Calculated properties

When the Cr3CAs (110) surface in #63 (11.2-Å-thick slab) is calculated with r2SCAN (remark: not the ground state; doubtful), the mean distance to the nearest neighbour is 2.060 Å, the distance between the film's outermost nuclei is 11.27 Å and the shortest distance between two atoms is 1.876 Å.

We ran r2SCAN on the Y3Ag2Al (110) surface in #123 (10.1-Å-thick slab) and found that its mean distance to the nearest neighbour is 3.034 Å, its distance between the film's outermost nuclei is 7.699 Å and its shortest distance between two atoms is 2.976 Å.